Compound	Symmetry	Case	Functional	Result	measured
MgCd2ZnSe4	P-42m, #111	Cd_i⁰, supercell of 32 atoms	HSE	maximum atomic displacement in the host lattice 0.211 Å	-
Ca3YZr2N6	C2/m, #12	(010) facet, film thickness 5.0 Å	HSE	electron work function 3.97 eV	-
RbKMnF6	F-43m, #216	(110) facet, film thickness 8.8 Å	HSE	magnetic moment 0.33 μB/atom	-
thorium monoselenide (ThSe)	Pm-3m, #221	(110) facet, film thickness 20.4 Å	TASK	calculated band gap Eg 0.00 eV	bulk ThSe (Fm-3m): band gap = 0 eV (a metal, no gap)